[DFT (PBEsol)] hexagonal Ga3RuSr2 [P63/mmc, no. 194], neutral Ru vacancy defect, 36-atom supercell: density of electronic states g(E) within roughly 0.4 eV on either side of the Fermi level = 0.610 states/eV per atom
[HISS] cubic yttrium hexaboride (YB6) [Pm-3m, no. 221], Dy dopant on an Y site, 1 out of 8: density of electronic states g(E) within roughly 0.4 eV on either side of the Fermi level = 0.107 states/eV per atom, near-EF spin polarization = -4.91 %, total magnetization of the cell = 4.08 μB, largest atomic spin magnetic moment = 4.094 μB
[r2SCAN meta-GGA] Ga2SbS4 [I4/m] (remark: doubtful: the average over energy may be far from the value at the Fermi level itself, and can even change the other way): density of electronic states g(E) within roughly 0.4 eV on either side of the Fermi level = 0.376 states/eV per atom
[SCAN+rVV10] tetragonal Mn4YLaSi4 [P4/mmm, no. 123], neutral Si antisite on the Mn site, 30-atom supercell: density of electronic states g(E) within roughly 0.4 eV on either side of the Fermi level = 0.518 states/eV per atom, near-EF spin polarization = -28.18 %, total magnetization of the cell = 25.1 μB, largest atomic spin magnetic moment = 3.110 μB
[vdW-DF-cx] hexagonal Ga6Pt4Ca [P-6m2, no. 187]: density of electronic states g(E) within roughly 0.4 eV on either side of the Fermi level = 0.370 states/eV per atom
[AM05] Co3Si [P63/mmc]: density of electronic states g(E) within roughly 0.4 eV on either side of the Fermi level = 1.387 states/eV per atom
[DFT-LDA] δ-TiH2 [Fm-3m]: density of electronic states g(E) within roughly 0.4 eV on either side of the Fermi level = 0.455 states/eV per atom
[LAK] cubic Rh2Mg [Fd-3m, no. 227], In dopant on a Mg site, 1 out of 8: density of electronic states g(E) within roughly 0.4 eV on either side of the Fermi level = 0.847 states/eV per atom
[optB88-vdW] tetragonal ZnZrHfMg [P4mm, no. 99], Ta dopant on a Hf site, 1 out of 8: density of electronic states g(E) within roughly 0.4 eV on either side of the Fermi level = 0.724 states/eV per atom
[SOGGA11] orthorhombic Sn3Mg4Ba2Ge [C222, no. 21], Ag dopant on a Mg site (site 3 of 3), 1 out of 12: density of electronic states g(E) within roughly 0.4 eV on either side of the Fermi level = 0.339 states/eV per atom
[DFT (PBEsol)] tetragonal RhTi5 [P4/mmm, no. 123], Mn dopant on a Ti site (next to 1 Rh and 12 Ti), 1 out of 20: density of electronic states g(E) within roughly 0.4 eV on either side of the Fermi level = 1.223 states/eV per atom
[WC] tetragonal Co2RuW [P4/mmm, no. 123]: density of electronic states g(E) within roughly 0.4 eV on either side of the Fermi level = 0.902 states/eV per atom
[TASK] trigonal W3TaSe6Te2 [P3m1, no. 156], As dopant on a Te site (next to 3 Ta), 1 out of 6: density of electronic states g(E) within roughly 0.4 eV on either side of the Fermi level = 0.203 states/eV per atom
[HSE06 hybrid DFT] rhombohedral Al3MoSc2 [R-3m, no. 166]: density of electronic states g(E) within roughly 0.4 eV on either side of the Fermi level = 0.528 states/eV per atom
[r2SCAN meta-GGA] tetragonal Co2Ti3 [P4/mmm, no. 123], Fe dopant on a Co site (13-fold site), 1 out of 16: density of electronic states g(E) within roughly 0.4 eV on either side of the Fermi level = 0.778 states/eV per atom, near-EF spin polarization = 33.55 %, largest atomic spin magnetic moment = 1.386 μB
[DFT (PBEsol)] V5Ga2Si [I4/mcm]: density of electronic states g(E) within roughly 0.4 eV on either side of the Fermi level = 0.617 states/eV per atom, arithmetic mean of the Voigt and Reuss shear moduli = 97.15 GPa, Hill-averaged Young's modulus = 247.8 GPa, elastic stiffness c11 = 361.9 GPa, elastic stiffness c12 = 83.60 GPa, elastic stiffness c13 = 123.0 GPa